Computed values

At the r2SCAN level, double perovskite Ca2CrSbO6 (remark: doubtful) shows a m_e* of 1.16 m0.
According to PBEsol, a Ti atom occupying a Cd lattice site in CdCN2 (space group R-3m) (1 in 16) has an energy of substitution of -1.55 eV.
At the PBEsol level, the (001) surface of TiPdSi (space group Pnma) (3.7 Å film) shows a surface formation energy of 2.34 J/m².
According to PBEsol, a Hf atom occupying an In lattice site in InP (1 in 16) has an energy of substitution of 0.26 eV.
At the PBEsol level, a Ge atom occupying an Al lattice site in AlSi2O6 (space group C222) (1 in 4) shows a near-Fermi-level density of states (DOS, window half-width ≈ 0.4 eV) of 0.564 states/eV per atom.
According to r2SCAN, Y2FeGa6 (space group Fm-3m) has a heat of formation of -0.54 eV/atom.
At the PET-OMAD-S (machine-learned potential) level, the (11-20) surface plane of CdGaSbSe (space group R3m) (15.1 Å film) shows a surface formation energy of 0.40 J/m².
According to MACE-MPA-0 (machine-learned potential), Sb substituting for Se (site 4 of 4) in BeZn3Se4 (space group R3m) (1 in 16) has an energy of substitution of 2.53 eV.